We ran r2SCAN on CaGdCuSe2S [Cmcm] and found that its energy of formation is -1.77 eV/atom.
We ran r2SCAN on Ca2AuAl [P21/m] and found that its unscreened plasma energy of free electrons is 3.92 eV, its least unscreened plasma energy over polarisations is 2.30 eV, its lowest plasmon is 10.03 eV, its plasmonic quality −ε1/ε2 at 633 nm is 1.0, its sunlight absorbed by an opaque piece is 31 % and its daylight through a 10 nm film is 48 %.